Relaxed structures from a DFT study of the ligand transfer F* + Al(C2H5)3 → C2H5* + AlF(C2H5)2, which hands C2H5 to a top Al atom (originally bonded to 2 O and 2 F) on fluorinated α-Al2O3(0001), with 10.2 F per nm²

They can include metastable forms and reference structures, such as a clean host or a free molecule. Learned potentials proposed many of the starting structures, and made any amorphous part.

A slab (Al57C6F28H15O70), relaxed in r2SCAN+rVV10 with the first 42 atoms held:
176
Lattice="12.5758 0 0 -6.2879 10.891 0 0 0 27.5" pbc="T T F"
F 8.126 1.446 6.001
F 3.639 3.002 6.001
F -0.848 4.56 6
F 7.23 6.113 6.001
F 2.74 7.672 6
F -1.755 9.225 6
F 6.331 10.783 6
Al 0.031 0.167 7.603
Al 8.114 1.724 7.604
Al 3.624 3.28 7.603
Al -0.867 4.836 7.604
Al 7.217 6.391 7.604
Al 2.726 7.947 7.604
Al -1.766 9.503 7.603
F 8.436 0.029 8.319
F 3.944 1.584 8.319
F -0.547 3.14 8.318
F 7.538 4.697 8.318
F 3.046 6.253 8.318
F -1.445 7.808 8.318
F 6.639 9.364 8.318
O 11.106 0.622 8.385
O 1.325 1.072 8.357
O 6.614 2.178 8.385
O 9.409 2.628 8.357
O 2.123 3.734 8.385
O 4.918 4.184 8.357
O -2.368 5.29 8.385
O 0.427 5.74 8.357
O 5.716 6.846 8.385
O -4.065 7.295 8.357
O 1.225 8.402 8.385
O 4.02 8.852 8.357
O -3.267 9.957 8.384
O -0.472 10.407 8.357
Al 5.508 1.033 9.221
Al 1.017 2.589 9.221
Al 9.102 4.145 9.221
Al 4.61 5.701 9.221
Al 0.118 7.257 9.221
Al -4.372 8.813 9.221
Al 3.712 10.369 9.221
Al 2.663 0.47 9.542
Al 10.746 2.025 9.544
Al 6.256 3.581 9.543
Al 1.764 5.138 9.542
Al -2.727 6.694 9.542
Al 5.357 8.25 9.543
Al 0.866 9.805 9.543
O 4.287 0.112 10.463
O 6.815 0.527 10.486
O 9.61 0.9 10.47
O -0.203 1.666 10.469
O 2.321 2.082 10.488
O 5.119 2.457 10.467
O 7.883 3.221 10.469
O 10.406 3.637 10.487
O 0.628 4.012 10.467
O 3.391 4.778 10.468
O 5.916 5.194 10.488
O 8.712 5.567 10.468
O -1.1 6.331 10.466
O 1.425 6.747 10.487
O 4.22 7.124 10.469
O 6.983 7.89 10.469
O -3.07 8.306 10.485
O -0.27 8.678 10.463
O 2.494 9.446 10.468
O 5.017 9.861 10.489
O -4.763 10.236 10.467
Al 0.014 0.01 11.295
Al 8.097 1.563 11.3
Al 3.609 3.122 11.295
Al -0.883 4.677 11.292
Al 7.202 6.233 11.295
Al 2.706 7.79 11.296
Al -1.781 9.347 11.293
Al 5.377 1.03 11.821
Al 0.887 2.586 11.82
Al 8.966 4.14 11.821
Al 4.478 5.698 11.82
Al -0.013 7.256 11.822
Al -4.503 8.812 11.819
Al 3.573 10.366 11.825
O 11.152 0.514 12.633
O 3.865 1.697 12.646
O 6.664 2.071 12.627
O -0.628 3.252 12.648
O 2.173 3.626 12.629
O 4.696 4.046 12.65
O -2.323 5.183 12.628
O 5.763 6.738 12.633
O -1.533 7.919 12.628
O 1.282 8.291 12.619
O -3.22 9.848 12.628
O -0.697 10.269 12.635
O 8.352 0.133 12.66
O 1.103 0.93 12.654
O 9.187 2.484 12.653
O 7.457 4.805 12.656
O 0.204 5.6 12.654
O 2.97 6.362 12.657
O 8.287 7.153 12.65
O 3.801 8.71 12.655
O 6.562 9.476 12.655
Al 2.742 0.566 13.577
Al 10.812 2.129 13.575
Al 6.316 3.674 13.587
Al 1.833 5.237 13.58
Al -2.656 6.805 13.566
Al 5.425 8.352 13.578
Al 0.91 9.89 13.602
Al 12.462 0.01 13.89
Al 7.956 1.551 13.894
Al 3.485 3.113 13.889
Al -1.018 4.682 13.885
Al 7.071 6.228 13.888
Al 2.573 7.789 13.888
Al -1.893 9.339 13.889
O 6.854 0.419 14.741
O 2.373 1.974 14.734
O 10.459 3.536 14.736
O 5.966 5.09 14.742
O 1.483 6.65 14.745
O -3.017 8.202 14.728
F -0.325 8.785 14.718
O 5.068 9.759 14.742
F 9.534 1.016 14.816
O -0.424 1.525 14.766
F 5.049 2.581 14.789
O 7.666 3.075 14.765
F 0.556 4.117 14.783
O 3.168 4.628 14.766
F 8.63 5.681 14.814
O -1.332 6.207 14.751
F 4.145 7.235 14.817
O 6.763 7.744 14.766
O 2.277 9.298 14.768
F -4.845 10.348 14.82
O -2.219 10.853 14.757
Al 0.873 2.436 15.504
Al 8.956 3.99 15.504
Al 4.459 5.541 15.504
Al -4.515 8.656 15.501
Al 3.562 10.214 15.506
Al 5.356 0.845 15.587
Al -0.004 6.952 15.622
F 0.127 5.703 16.925
F -0.084 8.014 17.027
F 0.888 2.673 17.12
F 8.965 4.265 17.116
F 4.442 5.771 17.122
F -4.496 8.89 17.119
F 3.518 10.46 17.121
C 5.353 1.156 17.486
H 6.393 3.09 17.512
H 7.465 1.706 17.702
H 4.376 1.552 17.789
H 5.436 0.191 18.001
C 6.476 2.095 17.959
Al 0.042 6.748 18.435
H 2.524 7.192 18.398
H -2.448 6.308 18.475
H 2.262 4.679 18.781
H -2.244 8.815 18.82
H 6.461 2.234 19.041
C -1.738 6.716 19.204
C 1.838 6.799 19.16
C 2.32 5.403 19.598
C -2.204 8.113 19.656
H 3.358 5.422 19.935
H 1.913 7.499 19.999
H -1.778 6.022 20.051
H -3.206 8.088 20.088
H 1.716 5.009 20.42
H -1.537 8.541 20.41

A slab (Al56C2F27H5O70), relaxed in r2SCAN+rVV10 with the first 42 atoms held:
160
Lattice="12.5758 0 0 -6.2879 10.891 0 0 0 27.5" pbc="T T F"
F 8.126 1.446 6.001
F 3.639 3.002 6.001
F -0.848 4.56 6
F 7.23 6.113 6.001
F 2.74 7.672 6
F -1.755 9.225 6
F 6.331 10.783 6
Al 0.031 0.167 7.603
Al 8.114 1.724 7.604
Al 3.624 3.28 7.603
Al -0.867 4.836 7.604
Al 7.217 6.391 7.604
Al 2.726 7.947 7.604
Al -1.766 9.503 7.603
F 8.436 0.029 8.319
F 3.944 1.584 8.319
F -0.547 3.14 8.318
F 7.538 4.697 8.318
F 3.046 6.253 8.318
F -1.445 7.808 8.318
F 6.639 9.364 8.318
O 11.106 0.622 8.385
O 1.325 1.072 8.357
O 6.614 2.178 8.385
O 9.409 2.628 8.357
O 2.123 3.734 8.385
O 4.918 4.184 8.357
O -2.368 5.29 8.385
O 0.427 5.74 8.357
O 5.716 6.846 8.385
O -4.065 7.295 8.357
O 1.225 8.402 8.385
O 4.02 8.852 8.357
O -3.267 9.957 8.384
O -0.472 10.407 8.357
Al 5.508 1.033 9.221
Al 1.017 2.589 9.221
Al 9.102 4.145 9.221
Al 4.61 5.701 9.221
Al 0.118 7.257 9.221
Al -4.372 8.813 9.221
Al 3.712 10.369 9.221
Al 2.663 0.47 9.542
Al 10.747 2.025 9.543
Al 6.256 3.581 9.543
Al 1.764 5.137 9.542
Al -2.727 6.693 9.542
Al 5.357 8.249 9.542
Al 0.866 9.805 9.543
O 4.288 0.11 10.466
O 6.814 0.526 10.487
O 9.61 0.9 10.467
O -0.203 1.666 10.469
O 2.321 2.082 10.488
O 5.118 2.456 10.466
O 7.882 3.222 10.467
O 10.406 3.637 10.487
O 0.627 4.012 10.467
O 3.39 4.779 10.467
O 5.915 5.194 10.487
O 8.712 5.567 10.467
O -1.101 6.333 10.468
O 1.423 6.749 10.489
O 4.22 7.124 10.468
O 6.983 7.889 10.469
O -3.068 8.304 10.487
O -0.271 8.678 10.466
O 2.493 9.445 10.468
O 5.017 9.861 10.489
O -4.763 10.235 10.466
Al 0.015 0.01 11.296
Al 8.098 1.566 11.297
Al 3.608 3.122 11.295
Al -0.884 4.677 11.294
Al 7.201 6.232 11.295
Al 2.709 7.79 11.296
Al -1.782 9.346 11.294
Al 5.376 1.03 11.823
Al 0.886 2.585 11.821
Al 8.966 4.141 11.822
Al 4.478 5.698 11.82
Al -0.014 7.254 11.82
Al -4.505 8.809 11.819
Al 3.579 10.366 11.82
O 11.153 0.514 12.63
O 3.863 1.697 12.645
O 6.664 2.071 12.624
O 9.187 2.486 12.649
O 2.17 3.627 12.63
O 4.694 4.045 12.646
O -2.322 5.182 12.629
O 0.204 5.597 12.65
O 5.762 6.74 12.631
O 8.288 7.153 12.649
O 1.272 8.294 12.629
O -3.221 9.849 12.625
O -0.695 10.262 12.644
O 8.357 0.139 12.651
O 1.103 0.929 12.652
O -0.626 3.251 12.652
O 7.454 4.806 12.653
O 2.967 6.364 12.653
O -1.525 7.918 12.65
O 3.797 8.709 12.652
O 6.56 9.475 12.654
Al 2.736 0.571 13.581
Al 10.81 2.126 13.578
Al 6.313 3.676 13.588
Al 1.831 5.236 13.577
Al -2.661 6.795 13.577
Al 5.423 8.351 13.58
Al 0.928 9.909 13.581
Al 12.46 0.008 13.89
Al 7.957 1.56 13.893
Al 3.484 3.116 13.891
Al -1.015 4.674 13.888
Al 7.068 6.229 13.888
Al 2.576 7.785 13.89
Al -1.913 9.346 13.887
O 6.853 0.419 14.73
O 2.369 1.978 14.733
O 10.454 3.533 14.735
O 5.962 5.092 14.737
O 1.469 6.643 14.735
O -3.02 8.2 14.731
O 5.061 9.758 14.738
F 9.533 1.016 14.803
O -0.425 1.523 14.764
F 5.05 2.585 14.781
O 7.664 3.08 14.761
F 0.548 4.125 14.808
O 3.167 4.633 14.761
F 8.634 5.682 14.805
O -1.323 6.188 14.763
F 4.14 7.234 14.816
O 6.763 7.745 14.763
F -0.349 8.791 14.803
O 2.27 9.298 14.763
F -4.843 10.347 14.811
O -2.22 10.858 14.754
Al 0.869 2.432 15.51
Al 8.954 3.988 15.512
Al 4.46 5.538 15.513
Al -0.032 7.099 15.512
Al -4.519 8.653 15.512
Al 3.557 10.214 15.51
Al 5.359 0.848 15.591
F 0.874 2.692 17.119
F 8.95 4.264 17.119
F 4.457 5.761 17.128
F -0.05 7.382 17.117
F -4.521 8.908 17.121
F 3.511 10.497 17.115
C 5.352 1.172 17.484
H 6.353 3.128 17.49
H 7.451 1.768 17.711
H 4.365 1.549 17.78
H 5.454 0.215 18.01
C 6.451 2.141 17.95
H 6.422 2.295 19.03
